Computed values

Pca21 Hf$_{0.5}$Zr$_{0.5}$O$_2$ with N replacing 1.56% of the anions and F replacing 1.56% of the anions, stress-free, one quasi-random Hf16Zr16O62NF cell by HSE06 on r2SCAN+rVV10 geometries (remark: not checked against measurements) -> calculated bandgap (counting any defect levels) 5.3 eV
indium gallium oxide (amorphous, 1 In per 2 Ga), O atom (of a hydroxyl; neighbours Ga at 1.96 Å (which has 5 O), In at 2.18 Å (6 O), In at 2.60 Å (4 O); H at 0.979 Å; 0.98 Å from the defect) at interstitial H (charge -1; as a hydroxyl; nearest metals Ga at 2.5 Å, In at 2.7 Å, Ga at 3.1 Å, In at 3.2 Å and Ga at 3.2 Å) by LAK ΔSCF on r2SCAN geometries (remark: a learned potential made the glass; the structure isn't a minimum in HSE06; metals trap two of the electrons, and in HSE06 such forms are almost never as stable as charge +1; includes a lasting rearrangement of the glass; without the cell's charged background, about 0.2 eV higher per unit of positive charge) -> O 1s XPS binding energy shift vs. the mean over O atoms in the defect-free film 0.84 eV
a Ga dangling bond (backed by three N) with added OH near the interface of SiO2 on the polar faces of GaN, 0.6 Å into the GaN from interface 1, the Ga face, (0001), of GaN against SiO2 by HISS (remark: one site in one model; the site was built around H, so may be tight; a lower structure may be missing; the passivant also bonds to other atoms; not checked against measurements) -> binding energy with respect to a gas-phase OH radical, positive when bound, with charge q = +1 before and after 1.68 eV, binding energy with respect to a gas-phase OH radical, positive when bound, with charge q = 0 before and after 4.60 eV, energy to remove the bound OH as a free radical, with E$_F$ at mid-gap of GaN 3.22 eV, binding energy (positive if bound) relative to a free OH radical, Fermi level at the CBM of GaN 4.60 eV
ordered Hf$_{0.5}$Zr$_{0.5}$O$_2$ in Pc, F-H pair (F$_\text{O}$–H$_\text{i}$), on the O site with 1 Hf + 2 Zr neighbours at a mean 2.11 Å, net spin 0 μB at charge 0 and 1 μB at charge -1 by r2SCAN meta-GGA (remark: one charge is never the lowest (negative U); from an extrapolated curve; such values missed their lab check) -> reorganisation energy λ for q = -1, starting at the q = 0 equilibrium geometry 0.73 eV, Huang–Rhys factor in charge state -1, starting from the geometry of charge state 0 25
LaF$_3$(0001) facet, ligand transfer F* + AlCl(CH3)2 → Cl* + AlF(CH3)2, which hands Cl to a top La atom (originally bonded to 9 F; already with 2 Cl in place of as many F), 1.33 nm² cell by rev-vdW-DF2//r2SCAN+rVV10 (remark: not checked against measurements) -> energy of the most stable bound state found, relative to the separated reactants -2.12 eV, energy change from the most tightly bound state found to the separated products 1.81 eV
(101) surface of α-cristobalite SiO$_2$ with 4.9 Q³ silanols/nm², band of the skeletal bend at N bonded to two C and Si (mixed with the rock of CH3 bonded to C; one mode per cell) at the reacting site after the step O-SiMe3* + SiH2(NEt2)2 → O-SiH2(NEt2)* + SiMe3(NEt2) (earlier: SiMe3(NMe2) binds at O-H and loses NMe2 as HNMe2), 1.6 nm² cell by DFT (PBEsol) (remark: not checked against measurements; the product may have lower forms; less sure, as it couples to atoms that were held; rough, from few k-points) -> in-plane infrared intensity I$_x$ + I$_y$ per cell 25 km/mol
indium gallium oxide (amorphous, 3 In per 1 Ga), O atom (of a hydroxyl; neighbours Ga at 1.97 Å (which has 5 O), In at 2.13 Å (4 O), In at 2.60 Å (6 O); H at 0.988 Å; 0.99 Å from the defect) at interstitial H (charge +1; as a hydroxyl; nearest metals Ga at 2.5 Å, In at 2.6 Å, In at 2.9 Å, In at 3.0 Å and In at 3.1 Å) by HSE06 ΔSCF on r2SCAN geometries (remark: a learned potential made the glass; without the cell's charged background, about 0.2 eV higher per unit of positive charge) -> O 1s XPS binding energy shift vs. the mean over O atoms in the defect-free film 2.02 eV
BH$_2$* on N(CH$_3$)$_2$-precovered Mo(110), 2.7 N(CH$_3$)$_2$ nm⁻², 1.12 nm² cell by RPBE//rev-vdW-DF2 (remark: the same calculation in rev-vdW-DF2 missed its lab check on clean surfaces) -> formation energy ΔE$_f$ with respect to gaseous BH$_3$ and H$_2$ -2.06 eV, weakening of adsorption relative to the clean surface (positive if weaker) -0.01 eV
alpha-Al$_2$O$_3$, Rh in an interstitial position, charge 0, spin 1/2, about C1 symmetry, nucleus: Al with 5 O at 1.78 to 2.20 Å and 1 Rh at 2.16 Å, 2.16 Å from the atom with the most spin by HSE06 hybrid DFT (remark: the isotropic part lacks core polarization) -> smallest-magnitude principal value of the ²⁷Al hyperfine tensor -68.5 MHz, principal ²⁷Al hyperfine coupling of second-largest magnitude -68.5 MHz, aluminum-27 A-tensor principal value with the largest magnitude -72.1 MHz
ordered In$_{0.25}$Al$_{0.75}$P in P$\bar{4}$3m, Si dopant on a P site, an ordered alloy by r2SCAN meta-GGA (remark: this charge state isn't settled) -> Bader charge on Si for defect charge state q = +1 -1.55 e
VN in P$\bar{6}$m2, bound Cl–vacancy pair, with the vacancy on the V site,, Cl next to 6 N and 3 V by r2SCAN meta-GGA -> nearest Cl–N separation 2.10 angstrom, nearest Cl–V separation 2.42 angstrom, distance from Cl to the nearest ideal V lattice site (vacant) 0.30 angstrom
amorphous In-Ga-Zn-O (In:Ga:Zn = 1:4:1), O atom (of a hydroxyl; neighbours Ga at 2.08 Å (which has 5 O), In at 2.18 Å (5 O), In at 2.38 Å (6 O); H at 0.989 Å; 0.99 Å from the defect) at interstitial H (charge +1; as a hydroxyl; nearest metals Ga at 2.4 Å, Zn at 2.5 Å, In at 2.6 Å, In at 2.8 Å and Zn at 3.4 Å) by r2SCAN ΔSCF (remark: a learned potential made the glass; without the cell's charged background, about 0.2 eV higher per unit of positive charge) -> O 1s XPS binding energy shift vs. the mean over O atoms in the defect-free film 1.61 eV
the transition state of the gas-phase protolysis WF3I3 + HI → WF2I4 + HF, singlet path by ωB97X-D3(BJ) -> W-F distance (breaking bond) 2.09 angstrom, Mayer bond order (MBO) of the W–F bond being broken 0.53, H-I distance (breaking bond) 1.76 angstrom, Mayer bond order (MBO) of the H–I bond being broken 0.65, forming W–I bond length 3.27 angstrom, BO_Mayer(W–I) of the forming bond 0.47
monoclinic ZrO$_2$ in P2$_1$/c, Mg-vacancy pair (Mg$_\text{Zr}$–V$_\text{O}$), charge -1, spin 1/2, on the O site with 3 Zr at a mean 2.09 Å, about C1 symmetry, nucleus: Mg with 6 O at 2.04 to 2.36 Å, part of the defect, 4.22 Å from the atom with the most spin by DD-PBE0 on HSE06 geometries (remark: the isotropic part lacks core polarization) -> ²⁵Mg isotropic hyperfine coupling constant -2.59 MHz, b(²⁵Mg) = (A∥ − a)/2 -0.36 MHz
AlN, Ge-Sc pair (Ge$_\text{Al}$–Sc$_\text{Al}$), in its lowest form at each charge by r2SCAN meta-GGA (remark: not checked against measurements) -> lowest of the three principal elastic dipole components, charge -1, Fermi level pinned to the VBM (positive = lattice dilation) 11.1 eV, elastic dipole P$_{mid}$ (intermediate eigenvalue, positive for outward expansion of the crystal), charge -1, E$_F$ = VBM 22.6 eV, maximum principal elastic dipole, charge -1, E$_F$ − E$_{VBM}$ = 0 (positive for expansion) 25.0 eV
NbSi$_2$ in P6$_2$22, Ir in an interstitial position by optB86b-vdW on r2SCAN geometries (remark: not checked against measurements) -> dissolution energy of Ir, referenced to bulk Ir 2.20 eV
bare wurtzite ZnO(10$\bar{1}$0), ordered monolayer of the carboxylic acid C7HF5O2 (R-COOH → RCOO* + H*, R = pentafluorophenyl, H* on a surface anion) by r2SCAN+rVV10 on rev-vdW-DF2 geometries (remark: not checked against measurements; a small difference, which magnifies errors) -> ΔE per added molecule (2.39 → 2.98 molecules/nm², ΔE < 0 favorable) -3.0 eV, ΔE per added molecule (2.98 → 3.98 molecules/nm², ΔE < 0 favorable) -2.0 eV
TiN in Fm-3m, cleavage through a sheet of Hf on Ti sites in the (100) plane, 2.79 Hf per nm² or 1 per 4 primitive cells of the plane, neutral cell, cut between atomic planes 2.12 Å apart, with Ti and N outermost on both sides by r2SCAN meta-GGA (remark: not checked against measurements) -> change in rigid work of separation per Hf atom relative to the pure crystal -0.42 eV, peak tensile stress in unrelaxed cleavage 30.2 GPa, relative change in cohesive strength (peak traction) vs. the pure crystal -5.7 %
amorphous In-Ga-Zn-O (In:Ga:Zn = 5:1:6), O atom (bonded to 3 In; 2.91 Å from the defect) at an O vacancy (charge +2; the missing O was bonded to 2 In and 2 Zn; nearest metals Zn at 2.1 Å, In at 2.2 Å, In at 2.6 Å, Zn at 2.8 Å and Zn at 3.1 Å) by r2SCAN meta-GGA (remark: such values missed their lab check; a learned potential made the glass) -> ¹⁷O C_Q 5.49 MHz, quadrupolar asymmetry parameter η$_Q$ 0.13
tungsten vacancy near the interface of amorphous HfO$_2$ on monolayer WS$_2$, 3.1 Å into the monolayer WS2 from interface 2, at a site bonded to 6 S by TASK (remark: one site in one model; the carrier is trapped on other atoms nearby; not converged with the cell's size; the same calculation in HSE06 missed its lab check) -> trap level E$_t$(+2/+1) measured from E$_V$ of the WS$_2$ monolayer 0.71 eV, trap level E$_t$(+1/-1) measured from E$_V$ of the WS$_2$ monolayer 0.45 eV
surface reaction AlH(CH$_3$)$_2$* → Al(CH$_3$)$_2$* + H* on aluminum-terminated Al$_3$Ta(110) precovered with 3.6 N(CH$_3$)$_2$/nm², 1.4 nm² cell by optB88-vdW//rev-vdW-DF2 (remark: this method puts whole depositions too far uphill; the layer rearranges into a higher form than its reference, and a lower one may exist) -> Δ$_r$E for separately adsorbed species -0.25 eV
F on N's site with added H near the interface of Si3N4 on the polar faces of GaN, 3.2 Å into the GaN from interface 1, the Ga face, (0001), of GaN against Si3N4 by r2SCAN meta-GGA (remark: one site in one model; not checked against measurements) -> binding energy (positive if bound) relative to interstitial H 4.9 Å into the GaN, Fermi level at mid-gap of GaN -0.13 eV, binding energy of H (positive for bound) referenced to the H interstitial 4.9 Å deep in GaN, E$_F$ at the conduction-band minimum of GaN 1.39 eV
Br-covered Ru(10$\bar{1}$0) at a coverage of 17.4 Br atoms/nm², starting from the clean surface, reaction 1/2 Br2(g) → Br(surface), 0.92 nm² cell by RPBE//r2SCAN+rVV10 (remark: r2SCAN+rVV10 missed its lab check; a lower structure may exist; a rebuilt layer, which a real surface needn't reach; its electronic state is in doubt; r2SCAN+rVV10's magnetism here may be an artefact) -> avg. reaction energy, zero to current coverage -0.69 eV, average reaction energy from 13.1 per nm² to this coverage 0.14 eV
Pt2Al3 in P-3m1, interstitial O, having pushed one Pt off its site by RPBE (remark: not checked against measurements; a lower pair with a displaced host atom isn't counted) -> ΔE$_f$ relative to the most stable O site (Pt-rich limit set by E$_f$ = 0 for a native defect) 0.00 eV, ΔE$_f$ relative to the most stable O site (Al-rich limit set by E$_f$ = 0 for a native defect) 1.81 eV, formation energy above that of the most favorable O site, for chemical potentials at the middle of their allowed range 0.64 eV